First-principles data

We ran WC on the (110) facet of Ta-W-Ru compound Ta2WRu (P4/mmm) (thickness t = 9.0 Å) and found that its density of states within about 0.2 eV of the Fermi level is 0.854 states/eV per atom.
When carbon incorporated on the arsenic sublattice (C_As) (next to 1 Sn and 3 Zn) in ZnSnAs2 (zinc tin arsenide) (R3m) (substitution level 1/14) is calculated with r²SCAN, the density of states within about 0.4 eV of the Fermi level is 0.158 states/eV per atom.
When Sb substituting for Nb in TaNbS2Se2 (P-6m2) (1 in 4) is calculated with rev-vdW-DF2, the density of states within about 0.4 eV of the Fermi level is 0.532 states/eV per atom.
When Pd2GeSi (Pmc21) is calculated with PBEsol, the formation energy is -0.55 eV/atom.
We ran PBEsol on the Co-Ag-Cu-Al compound CoAgCu2Al6 (P3m1) and found that its lattice constant a is 4.138 Å, its lattice constant c is 10.02 Å, its density is 5.095 g/cm³, its mean distance to the nearest neighbour is 2.422 Å and its shortest distance between two atoms is 2.348 Å.
When a neutral magnesium-site vacancy (V_Mg) (4-fold site) in Mg2AsI (P3m1) (-0.75% biaxial strain in the (0001) plane of the ordered structure, 36-atom supercell) is calculated with PBEsol (remark: doubtful: the moment doesn't fit the electron count, so bands are partly filled on this k-mesh), the net spin moment of the cell is 1 μB and the largest spin moment on one atom is 0.381 μB.
When the (110) facet of Heusler SnCo2V (thickness t = 4.3 Å) is calculated with MACE-MPA-0 (machine-learned potential), the surface energy is 1.29 J/m2.
We ran PBEsol on a neutral cobalt-site vacancy (V_Co) (site 2 of 2) in Co-Pt-Cu-Al compound Co2PtCu2Al5 (P4mm) (40 atoms/cell) and found that its mean outward shift of the defect site's first shell of neighbours is -0.062 Å and its largest shift of a host atom is 0.080 Å.
We ran PBE on the (100) facet of Zr-Co-Au compound Zr4CoAu (I422) (thickness t = 13.3 Å) and found that its work function is 3.19 eV.
We ran r²SCAN on a neutral titanium-site vacancy (V_Ti) in BaSrTi2O6 (BST50) (Imm2) (30-atom supercell, referenced to the pure elements) (remark: doubtful: it includes the strain energy of another functional's geometry) and found that its formation energy is 15.67 eV.
When the Mn-Co-Pd compound MnCo2Pd (P4mm) is calculated with PBE, the volume is 12.9 Å³/atom.
We ran PBE+D3(BJ) on a nanosheet of hexagonal gallium telluride (P63/mmc) (1L nanosheet) and found that its formation energy is -0.25 eV/atom.
We ran LDA on the (11-20) surface of AgCu2Sn (P-6m2) (8.1 Å film) (remark: doubtful: the cells may differ in a second way, such as a distortion that only some of them made, so their differences needn't come from the stated change) and found that its work function is 4.20 eV.
When ZnHgSSe (R3m) is calculated with PBEsol (remark: doubtful: the gap is so narrow that the bands may be inverted), the electron effective mass is 0.03 m_e.
When Ag4WO4 (I4/mmm) is calculated with LDA, the formation energy is -0.82 eV/atom.
We ran SevenNet-0 (machine-learned potential) on the Ni-Pd compound NiPd (P-3m1) and found that its volume is 13.3 Å³/atom.
When antimony incorporated on the iridium sublattice (Sb_Ir) in WIrO4 (tungsten iridium oxide) (I41md) (12.5% Sb-doped) is calculated with r²SCAN, the lattice constant a is 6.516 Å, the lattice constant c is 6.353 Å, the mean distance from the doped site to its 6 nearest neighbours is 2.167 Å and the change in volume per atom is 1.536 %.
When Al3In3WO12 (aluminum indium tungsten oxide) (R3) is calculated with PBE, the formation energy is -2.15 eV/atom.
We ran PET-OMat-S (machine-learned potential) on the (11-20) facet of AlInPSb (R3m) (thickness t = 8.5 Å) and found that its surface energy is 0.28 J/m2.
We ran PBE on a neutral yttrium-site vacancy (V_Y) in Y2ScAlN4 (yttrium scandium aluminum nitride) (R-3m) (32 atoms/cell) (remark: doubtful: the moment doesn't fit the electron count, so bands are partly filled on this k-mesh) and found that its net spin moment of the cell is 1.138 μB and its largest spin moment on one atom is 0.136 μB.
We ran PBE on SnTiCdMgO6 (R3) and found that its hole mass (harmonic mean over directions) is 1.408 m_e.
We ran PBE on a neutral Tl interstitial in PtTl2 (I4/mcm) (24-atom cell, Tl-rich) (remark: doubtful) and found that its formation energy is 2.17 eV.
We ran HSE06 on the (001) surface of LiGaO2 (I41/amd) (8.5 Å film) and found that its computed band gap is 3.16 eV. Experiment gives bulk LiGaO2 (Pna21) a band gap of 5.2 eV.
When Ti2CoNiSi8 (titanium cobalt nickel silicide) (Cmmm) is calculated with PBEsol, the density of states within about 0.4 eV of the Fermi level is 0.384 states/eV per atom.
When AuLiGa (F-43m) is calculated with LDA, the density of states within about 0.4 eV of the Fermi level is 0.409 states/eV per atom.
We ran PBE on the (110) facet of YScN2 (yttrium scandium nitride) (P4/mmm) (thickness t = 16.6 Å) and found that its electron affinity is 3.15 eV.
When titanium incorporated on the zirconium sublattice (Ti_Zr) in Zr2HCl (P-4m2) (substitution level 1/16) is calculated with PBE, the lattice constant a is 3.205 Å, the lattice constant c is 6.606 Å, the mean distance from the doped site to its 2 nearest neighbours is 1.879 Å and the change in volume per atom is -0.959 %.
When the (001) facet of Ge (germanium) (P43212) (H-passivated thin film, t = 7.1 Å) is calculated with LDA, the computed band gap is 1.44 eV.
We ran PBE+D3(BJ) on V substituting for W in 2H-WS2 (P63/mmc) (1 in 8) and found that its substitution energy is -0.12 eV.
We ran LAK on W3MoSi8 (tungsten molybdenum silicide) (P2/m) (remark: doubtful: it includes the strain energy of another functional's geometry) and found that its formation energy is -0.25 eV/atom.
When In2AlAs3 (indium aluminum arsenide) (Pm) is calculated with r²SCAN+D3(BJ), the electron effective mass is 0.06 m_e.
We ran PBE on beta-tin nitride and found that its volume is 17.0 Å³/atom.